DFT results

non-crystalline Sb16Te34Se50 (at.%) was studied in r²SCAN+rVV10 (remark: a learned potential made the glass), where its harmonic vibrational heat capacity per unit mass at 500 K equals 0.241 kJ/(kg K) and its harmonic vibrational heat capacity per unit mass at 600 K equals 0.242 kJ/(kg K).
non-crystalline Ge8Te78Se14 (at.%) was studied in r²SCAN+rVV10 (remark: a learned potential made the glass), where its harmonic vibrational heat capacity per unit mass at 100 K equals 0.176 kJ/(kg K), its harmonic vibrational heat capacity per unit mass at 150 K equals 0.195 kJ/(kg K), its harmonic vibrational heat capacity per unit mass at 200 K equals 0.202 kJ/(kg K), its harmonic vibrational heat capacity per unit mass at 250 K equals 0.206 kJ/(kg K), its harmonic vibrational heat capacity per unit mass at 300 K equals 0.209 kJ/(kg K) and its harmonic vibrational heat capacity per unit mass at 400 K equals 0.211 kJ/(kg K).
non-crystalline SiO2–MgO–Al2O3 (58.3 mol% SiO2, 37.5 mol% MgO, 4.2 mol% Al2O3) was studied in r²SCAN+rVV10 (remark: a learned potential made the glass), where its harmonic vibrational heat capacity per unit mass at 500 K equals 1.01 kJ/(kg K) and its harmonic vibrational heat capacity per unit mass at 600 K equals 1.07 kJ/(kg K).
Within r²SCAN+rVV10, amorphous B58Si24Y18 oxide (remark: a learned potential made the glass) is found to have a harmonic vibrational heat capacity per unit mass at 500 K of 0.903 kJ/(kg K) and a harmonic vibrational heat capacity per unit mass at 600 K of 0.969 kJ/(kg K).
non-crystalline Ta2O5–Ga2O3–HfO2 (50.9 mol% Ta2O5, 27.7 mol% Ga2O3, 21.4 mol% HfO2) was studied in r²SCAN+rVV10 (remark: a learned potential made the glass), where its harmonic vibrational heat capacity per unit mass at 100 K equals 0.138 kJ/(kg K), its harmonic vibrational heat capacity per unit mass at 150 K equals 0.203 kJ/(kg K), its harmonic vibrational heat capacity per unit mass at 200 K equals 0.253 kJ/(kg K), its harmonic vibrational heat capacity per unit mass at 250 K equals 0.291 kJ/(kg K), its harmonic vibrational heat capacity per unit mass at 300 K equals 0.320 kJ/(kg K) and its harmonic vibrational heat capacity per unit mass at 400 K equals 0.358 kJ/(kg K).
non-crystalline Ge32Sb15Te53 (at.%) was studied in r²SCAN+rVV10 (remark: a learned potential made the glass), where its harmonic vibrational heat capacity per unit mass at 500 K equals 0.226 kJ/(kg K) and its harmonic vibrational heat capacity per unit mass at 600 K equals 0.227 kJ/(kg K).
Within r²SCAN+rVV10, non-crystalline Sn15Ge12Se73 (at.%) (remark: a learned potential made the glass) is found to have a harmonic vibrational heat capacity per unit mass at 500 K of 0.291 kJ/(kg K) and a harmonic vibrational heat capacity per unit mass at 600 K of 0.293 kJ/(kg K).
a-Fe69Cr21Nb10 (at.%) was studied in r2SCAN (remark: a learned potential made the glass; some cells are partly ordered), where its harmonic vibrational heat capacity per unit mass at 100 K equals 0.241 kJ/(kg K), its harmonic vibrational heat capacity per unit mass at 150 K equals 0.321 kJ/(kg K), its harmonic vibrational heat capacity per unit mass at 200 K equals 0.360 kJ/(kg K), its harmonic vibrational heat capacity per unit mass at 250 K equals 0.382 kJ/(kg K), its harmonic vibrational heat capacity per unit mass at 300 K equals 0.394 kJ/(kg K) and its harmonic vibrational heat capacity per unit mass at 400 K equals 0.407 kJ/(kg K).
a-Fe54Co24B22 (at.%) was studied in r2SCAN (remark: a learned potential made the glass), where its harmonic vibrational heat capacity per unit mass at 500 K equals 0.502 kJ/(kg K) and its harmonic vibrational heat capacity per unit mass at 600 K equals 0.511 kJ/(kg K).
Within r²SCAN+rVV10, non-crystalline Al2O3–MgO–HfO2–SiO2 (25.8 mol% Al2O3, 34 mol% MgO, 22.6 mol% HfO2, 17.6 mol% SiO2) (remark: a learned potential made the glass) is found to have a harmonic vibrational heat capacity per unit mass at 500 K of 0.684 kJ/(kg K) and a harmonic vibrational heat capacity per unit mass at 600 K of 0.716 kJ/(kg K).
a-Co66Ta17Ga6B11 (at.%) was studied in r2SCAN (remark: a learned potential made the glass), where its harmonic vibrational heat capacity per unit mass at 500 K equals 0.319 kJ/(kg K) and its harmonic vibrational heat capacity per unit mass at 600 K equals 0.323 kJ/(kg K).
Within r²SCAN+rVV10, non-crystalline In10Ge23As35Se32 (at.%) (remark: a learned potential made the glass) is found to have a harmonic vibrational heat capacity per unit mass at 100 K of 0.216 kJ/(kg K), a harmonic vibrational heat capacity per unit mass at 150 K of 0.260 kJ/(kg K), a harmonic vibrational heat capacity per unit mass at 200 K of 0.280 kJ/(kg K), a harmonic vibrational heat capacity per unit mass at 250 K of 0.291 kJ/(kg K), a harmonic vibrational heat capacity per unit mass at 300 K of 0.297 kJ/(kg K) and a harmonic vibrational heat capacity per unit mass at 400 K of 0.304 kJ/(kg K).
Within r2SCAN, amorphous Fe60B25Nb15 (remark: a learned potential made the glass) is found to have a harmonic vibrational heat capacity per unit mass at 500 K of 0.464 kJ/(kg K) and a harmonic vibrational heat capacity per unit mass at 600 K of 0.474 kJ/(kg K).
non-crystalline HfO2–La2O3–Sc2O3 (58.2 mol% HfO2, 26.2 mol% La2O3, 15.6 mol% Sc2O3) was studied in r²SCAN+rVV10 (remark: a learned potential made the glass), where its harmonic vibrational heat capacity per unit mass at 500 K equals 0.380 kJ/(kg K) and its harmonic vibrational heat capacity per unit mass at 600 K equals 0.391 kJ/(kg K).
Within r²SCAN+rVV10, non-crystalline Si0.65Al0.35O1.28N0.36 (remark: a learned potential made the glass) is found to have a harmonic vibrational heat capacity per unit mass at 500 K of 0.982 kJ/(kg K) and a harmonic vibrational heat capacity per unit mass at 600 K of 1.05 kJ/(kg K).
Within r²SCAN+rVV10, non-crystalline ZnO–SiO2–WO3–SnO2 (35 mol% ZnO, 30 mol% SiO2, 20 mol% WO3, 15 mol% SnO2) (remark: a learned potential made the glass) is found to have a harmonic vibrational heat capacity per unit mass at 100 K of 0.196 kJ/(kg K), a harmonic vibrational heat capacity per unit mass at 150 K of 0.279 kJ/(kg K), a harmonic vibrational heat capacity per unit mass at 200 K of 0.343 kJ/(kg K), a harmonic vibrational heat capacity per unit mass at 250 K of 0.394 kJ/(kg K), a harmonic vibrational heat capacity per unit mass at 300 K of 0.433 kJ/(kg K) and a harmonic vibrational heat capacity per unit mass at 400 K of 0.489 kJ/(kg K).
Within r²SCAN+rVV10, amorphous Ga19Ge14Te67 (remark: a learned potential made the glass) is found to have a harmonic vibrational heat capacity per unit mass at 500 K of 0.226 kJ/(kg K) and a harmonic vibrational heat capacity per unit mass at 600 K of 0.227 kJ/(kg K).
non-crystalline In2O3–HfO2–ZrO2 (33.3 mol% In2O3, 34.7 mol% HfO2, 32 mol% ZrO2) was studied in r²SCAN+rVV10 (remark: a learned potential made the glass), where its harmonic vibrational heat capacity per unit mass at 500 K equals 0.404 kJ/(kg K) and its harmonic vibrational heat capacity per unit mass at 600 K equals 0.416 kJ/(kg K).
non-crystalline In2O3-SnO2 (molar ratio 56.2:43.8) was studied in r²SCAN+rVV10 (remark: a learned potential made the glass), where its harmonic vibrational heat capacity per unit mass at 500 K equals 0.420 kJ/(kg K) and its harmonic vibrational heat capacity per unit mass at 600 K equals 0.432 kJ/(kg K).
non-crystalline Ge14Se19S67 (at.%) was studied in r²SCAN+rVV10 (remark: a learned potential made the glass), where its harmonic vibrational heat capacity per unit mass at 500 K equals 0.512 kJ/(kg K) and its harmonic vibrational heat capacity per unit mass at 600 K equals 0.518 kJ/(kg K).
Within r²SCAN+rVV10, non-crystalline HfO2-TiO2-ZrO2 (molar ratio 52:26:22) (remark: a learned potential made the glass) is found to have a harmonic vibrational heat capacity per unit mass at 100 K of 0.140 kJ/(kg K), a harmonic vibrational heat capacity per unit mass at 150 K of 0.216 kJ/(kg K), a harmonic vibrational heat capacity per unit mass at 200 K of 0.277 kJ/(kg K), a harmonic vibrational heat capacity per unit mass at 250 K of 0.322 kJ/(kg K), a harmonic vibrational heat capacity per unit mass at 300 K of 0.356 kJ/(kg K) and a harmonic vibrational heat capacity per unit mass at 400 K of 0.398 kJ/(kg K).
non-crystalline Ga2O3–SiO2 (65.3 mol% Ga2O3, 34.7 mol% SiO2) was studied in r²SCAN+rVV10 (remark: a learned potential made the glass), where its harmonic vibrational heat capacity per unit mass at 100 K equals 0.213 kJ/(kg K), its harmonic vibrational heat capacity per unit mass at 150 K equals 0.321 kJ/(kg K), its harmonic vibrational heat capacity per unit mass at 200 K equals 0.407 kJ/(kg K), its harmonic vibrational heat capacity per unit mass at 250 K equals 0.475 kJ/(kg K), its harmonic vibrational heat capacity per unit mass at 300 K equals 0.527 kJ/(kg K) and its harmonic vibrational heat capacity per unit mass at 400 K equals 0.599 kJ/(kg K).
Within r²SCAN+rVV10, amorphous Si46S40Te14 (remark: a learned potential made the glass) is found to have a harmonic vibrational heat capacity per unit mass at 500 K of 0.534 kJ/(kg K) and a harmonic vibrational heat capacity per unit mass at 600 K of 0.545 kJ/(kg K).
Within r²SCAN+rVV10, non-crystalline PbO–WO3–TeO2 (46 mol% PbO, 40 mol% WO3, 14 mol% TeO2) (remark: a learned potential made the glass; the cells have voids) is found to have a harmonic vibrational heat capacity per unit mass at 500 K of 0.302 kJ/(kg K) and a harmonic vibrational heat capacity per unit mass at 600 K of 0.311 kJ/(kg K).